DFT results

PBEsol run on TiSn3S7Se (R3m), I substituting for S (site 3 of 3), 1 in 14 finished: substitution energy = -0.1 eV
PBEsol run on C4 Ta3 Ti5 (R3m), Hf substitutional on Ti (HfTi) (site 1 of 3), 1 out of 20 finished: substitution energy = 0.2 eV
r2SCAN+rVV10 run on W2MoTe6 (P-6m2), Nb substituting for Mo, 1 in 4 finished: substitution energy = -0.6 eV
HSE06 run on Hf2 Ni2 Pd2 Sb4 Ti1 (P1), Cu substitutional on Ni (CuNi) (site 1 of 2), 1 out of 6 finished: substitution energy = 0.9 eV
HSE06 run on hexagonal TaB₂, Cd substitutional on Ta (CdTa), 1 out of 24 finished: substitution energy = 4.7 eV
PET-OMAD-S (machine-learned potential) run on La1 Mg8 Sb6 (R3̄), As substitutional on Sb (AsSb), 1 out of 12 finished: substitution energy = -0.4 eV
PBEsol run on P1 Rh1 Ta1 (Pnma), Sb substitutional on P (SbP), 1 out of 8 finished: substitution energy = 2.5 eV
HSE06 run on α-Ta₂C (P3̄m1), Al substitutional on Ta (AlTa), 1 out of 18 (remark: doubtful: it includes the strain energy of another functional's geometry) finished: substitution energy = 2.0 eV
SevenNet-l3i5 (machine-learned potential) run on BiNbO4 (P-1), Sb substituting for Bi (6-fold site), 1 in 4 finished: substitution energy = 0.1 eV
LDA run on Al5AsSb4 (I-4), Bi substituting for Sb, 1 in 16 (remark: doubtful: it includes the strain energy of another functional's geometry) finished: substitution energy = 0.4 eV
r²SCAN run on MgYGe (I4/mmm), Sn substituting for Ge, 1 in 10 finished: substitution energy = 0.4 eV
SCAN run on α-As₂Te₃ (C2/m), Sc substitutional on Te (ScTe) (site 1 of 3), 1 out of 18 (remark: doubtful: it includes the strain energy of another functional's geometry) finished: substitution energy = -0.7 eV
PET-OMat-S (machine-learned potential) run on Cu3N (Pm-3m), Na substituting for Cu, 1 in 24 finished: substitution energy = -0.3 eV
PBEsol run on skutterudite LaRu₄As₁₂, Pt substitutional on Ru (PtRu), 1 out of 8 finished: substitution energy = -1.0 eV
PET-OMat-S (machine-learned potential) run on As1 Ga1 In7 Sb7 (Cm), Te substitutional on Sb (TeSb) (site 1 of 7), 1 out of 21 finished: substitution energy = -0.4 eV
HSE06 run on BaH2O7Br2 (C2/c), S substituting for O (site 4 of 4), 1 in 14 finished: substitution energy = 2.0 eV
r²SCAN run on WAl3 (Pmm2), Ta substituting for W, 1 in 8 finished: substitution energy = -0.4 eV
LDA run on Bi6 In8 Mg1 (R3̄), Sb substitutional on Bi (SbBi), 1 out of 12 (remark: doubtful: it includes the strain energy of another functional's geometry) finished: substitution energy = -0.1 eV
PBEsol run on Co1 Ga1 Mn2 (F4̄3m), Cu substitutional on Co (CuCo), 1 out of 8 (remark: doubtful) finished: substitution energy = 0.8 eV
rev-vdW-DF2 run on WAl5 (P6322), Li substituting for W, 1 in 8 (remark: doubtful: it includes the strain energy of another functional's geometry) finished: substitution energy = 1.2 eV
r2SCAN+SOC run on Se4 Ti5 (I4/m), P substitutional on Se (PSe), 1 out of 12 (remark: doubtful: it includes the strain energy of another functional's geometry) finished: substitution energy = 0.3 eV
HSE06 run on chalcopyrite MgSiAs₂ (I4̄2d), Rh substitutional on Mg (RhMg), 1 out of 16 (remark: doubtful: it includes the strain energy of another functional's geometry) finished: substitution energy = 1.7 eV
HSE06 run on Ca1 O4 W1 (I4₁/amd), vanadium substitutional on W, 1 out of 6 finished: substitution energy = 1.8 eV
HSE06 run on Pb2CdS3 (P-3m1), Br substituting for S (next to 3 Cd and 3 Pb), 1 in 27 (remark: doubtful: it includes the strain energy of another functional's geometry) finished: substitution energy = 0.4 eV